First-principles data

| Formula | Space group | Method | Average DOS within approximately ±0.4 eV of the Fermi level [states/eV per atom] |
|---|---|---|---|
| AgGa4Al3 | P-1, no. 2 | MS1 | 0.381 |